Within DFT-PBEsol, SnPbYI7 (Cm, no. 8) is found to have a polycrystalline shear wave velocity of 1.206 km/s and a Debye temperature (elastic) of 116.3 K.

Within PET-MAD-S 1.6 (machine-learned potential), Ir4Sn3Pb5 (P-43m, no. 215) is found to have a polycrystalline shear wave velocity of 1.517 km/s and a Debye temperature (elastic) of 177.6 K.

Po3Se2S4 (P1, no. 1) was studied in rVV10, where its polycrystalline shear wave velocity equals 1.679 km/s and its Debye temperature (elastic) equals 183.2 K.

Within SevenNet-0 (machine-learned potential), TlInPd2F6 (Fm-3m, no. 225) is found to have a polycrystalline shear wave velocity of 1.207 km/s and a Debye temperature (elastic) of 161.4 K.